Simulation summary

Q: What does r2SCAN with HSE06's shift give for a-Al2O3-SiO2 (molar ratio 47.1:52.9) (remark: a learned potential made the glass)?
A: The calculated Tauc-plot optical bandgap is 6.114 eV and the index of refraction (n) for 633 nm light is 1.609.

Task: estimate the r2SCAN with HSE06's shift result for amorphous Ti54Nb28Ta18 oxide (remark: a learned potential made the glass).
Answer: calculated Tauc-plot optical bandgap 4.131 eV and index of refraction (n) for 633 nm light 2.302

Task: estimate the r2SCAN with HSE06's shift result for a-Ta2O5-TiO2-La2O3 (molar ratio 34.8:51.9:13.3) (remark: a learned potential made the glass).
Answer: calculated Tauc-plot optical bandgap 4.335 eV and index of refraction (n) for 633 nm light 2.162

Task: estimate the r2SCAN with HSE06's shift result for amorphous Y2O3-doped Al2O3 (24 mol% Y2O3) (remark: a learned potential made the glass).
Answer: calculated Tauc-plot optical bandgap 5.831 eV and index of refraction (n) for 633 nm light 1.761

Task: estimate the r2SCAN with HSE06's shift result for a-Al2O3-SiO2-HfO2 (molar ratio 22.7:45.4:31.9) (remark: a learned potential made the glass).
Answer: calculated Tauc-plot optical bandgap 6.034 eV and index of refraction (n) for 633 nm light 1.712

Task: estimate the r2SCAN with HSE06's shift result for a-HfO2-SrO-La2O3 (molar ratio 61.1:27.8:11.1) (remark: a learned potential made the glass).
Answer: calculated Tauc-plot optical bandgap 5.447 eV and index of refraction (n) for 633 nm light 1.982

Task: estimate the r2SCAN with HSE06's shift result for amorphous Ge14P9Te50S27 (remark: a learned potential made the glass; this method failed a lab check: Tauc gap, between like materials).
Answer: calculated Tauc-plot optical bandgap 0.880 eV

Task: estimate the r2SCAN with HSE06's shift result for a-HfO2-SiO2 (42 mol% SiO2, balance HfO2) (remark: a learned potential made the glass).
Answer: calculated Tauc-plot optical bandgap 5.877 eV and index of refraction (n) for 633 nm light 1.826